decomposition of chemisorbed or physisorbed CH$_3$OH to surface-bound CH$_3$O and H on Al/Sc-terminated Al$_3$Sc(111)
functional: harmonic transition-state theory on r²SCAN+rVV10//rev-vdW-DF2
remark: the same calculation in rev-vdW-DF2 missed its lab check on barriers
log10(k$_1$/s⁻¹), forward step, T = 200 °C: 7.6
log10(k$_1$/s⁻¹), forward step, T = 300 °C: 8.5
log10(k$_1$/s⁻¹), forward step, T = 400 °C: 9.2
300 °C reverse rate constant per site at unit coverages, log10(k/s⁻¹): -3.4
log10 of the reaction probability per gas-surface collision at 300 °C: 0.0

the reaction Mo(NH3)Br2* → Mo(HBr)(NH2)Br* on Mo/N-terminated β-Mo2N(001)
functional: harmonic transition-state theory on rev-vdW-DF2
remark: this method missed its lab check on barriers
log10(k$_1$/s⁻¹), forward step, T = 200 °C: -4.3
log10(k$_1$/s⁻¹), forward step, T = 300 °C: -1.3
log10(k$_1$/s⁻¹), forward step, T = 400 °C: 0.8
log10 of the reverse rate coefficient in s⁻¹ at 300 °C: 9.7

reaction Al(hfac)(CH3)* → Al(hfac)* + CH3* on Ru(0001), hfac: hexafluoroacetylacetonate
functional: harmonic transition-state theory on RPBE//rev-vdW-DF2
log10(k$_1$/s⁻¹), forward step, T = 200 °C: 0.2
log10(k$_1$/s⁻¹), forward step, T = 300 °C: 2.2
log10(k$_1$/s⁻¹), forward step, T = 400 °C: 3.6
300 °C reverse rate constant per site at unit coverages, log10(k/s⁻¹): 7.5

the reaction RhH(PF3)4* → Rh(PF3)4* + H* on Si-terminated MnP-type RhSi(011) (axes b < a < c)
functional: harmonic transition-state theory on rev-vdW-DF2
remark: this method missed its lab check on barriers
log10(k$_1$/s⁻¹), forward step, T = 200 °C: 9.7
log10(k$_1$/s⁻¹), forward step, T = 300 °C: 10.2
log10(k$_1$/s⁻¹), forward step, T = 400 °C: 10.5
300 °C reverse rate constant per site at unit coverages, log10(k/s⁻¹): 4.1
log10 of the reaction probability per gas-surface collision at 300 °C: -2.1